Computed values

optB88-vdW//rev-vdW-DF2 run on conversion of adsorbed Rh(CH2CHCHCH2) and adsorbed oxygen into adsorbed Rh(CH2CHCCH2) and adsorbed OH on Rh(211) (remark: the same calculation in rev-vdW-DF2 missed its lab check) finished: transition-state energy relative to the separately adsorbed reactants = 1.73 eV